Q: What does r2SCAN+rVV10 give for C15H13ClNO2PSe (space group P-1)?
A: The Bader volume averaged over C sites is 10.6 Å^3, the Bader volume averaged over H sites is 6.5 Å^3, the Bader volume averaged over P sites is 7.8 Å^3, the Bader volume averaged over O sites is 16.4 Å^3, the Bader volume averaged over N sites is 11.6 Å^3 and the Bader volume averaged over Se sites is 39.2 Å^3.

Q: What does r2SCAN meta-GGA give for VGaSn (space group Pnma)?
A: The Bader volume averaged over V sites is 12.6 Å^3, the Bader volume averaged over Ga sites is 18.0 Å^3 and the Bader volume averaged over Sn sites is 26.5 Å^3.

Task: estimate the r2SCAN+rVV10 result for Tl3SbSe3 (space group P2_13).
Answer: Bader volume averaged over Tl sites 29.8 Å^3, Bader volume averaged over Sb sites 26.6 Å^3 and Bader volume averaged over Se sites 31.7 Å^3

Task: estimate the r2SCAN+rVV10 result for NiMnSe2 (space group P4/mmm).
Answer: Bader volume averaged over Ni sites 12.1 Å^3, Bader volume averaged over Mn sites 11.3 Å^3 and Bader volume averaged over Se sites 24.0 Å^3

Q: What does r2SCAN meta-GGA give for PdCu6Au (space group P-6m2)?
A: The Bader volume averaged over Pd sites is 16.1 Å^3, the Bader volume averaged over Cu sites is 11.3 Å^3 and the Bader volume averaged over Au sites is 17.9 Å^3.

Q: What does r2SCAN meta-GGA give for SrIrAl4 (space group Cmcm)?
A: The Bader volume averaged over Sr sites is 17.9 Å^3, the Bader volume averaged over Ir sites is 38.1 Å^3 and the Bader volume averaged over Al sites is 15.7 Å^3.

Task: estimate the r2SCAN meta-GGA result for CaAg2Ga4 (space group C2/m).
Answer: Bader volume averaged over Ca sites 14.1 Å^3, Bader volume averaged over Ag sites 20.6 Å^3 and Bader volume averaged over Ga sites 19.7 Å^3

Task: estimate the r2SCAN meta-GGA result for Ta2V3Si (space group R-3m).
Answer: Bader volume averaged over Ta sites 17.2 Å^3, Bader volume averaged over V sites 12.0 Å^3 and Bader volume averaged over Si sites 17.2 Å^3

Q: What does r2SCAN meta-GGA give for MnFe8 (space group I4/mmm)?
A: The Bader volume averaged over Mn sites is 11.7 Å^3 and the Bader volume averaged over Fe sites is 11.9 Å^3.

Q: What does r2SCAN meta-GGA give for Li2ScInS4 (space group P2/m)?
A: The Bader volume averaged over Li sites is 3.8 Å^3, the Bader volume averaged over Sc sites is 10.0 Å^3, the Bader volume averaged over In sites is 14.5 Å^3 and the Bader volume averaged over S sites is 28.8 Å^3.

Task: estimate the r2SCAN meta-GGA result for Ag5As (space group Cm).
Answer: Bader volume averaged over Ag sites 17.3 Å^3 and Bader volume averaged over As sites 19.4 Å^3

Q: What does r2SCAN+U give for MnFe3(PO4)4 (space group Pc)?
A: The Bader volume averaged over Mn sites is 8.4 Å^3, the Bader volume averaged over Fe sites is 7.9 Å^3, the Bader volume averaged over P sites is 2.7 Å^3 and the Bader volume averaged over O sites is 14.5 Å^3.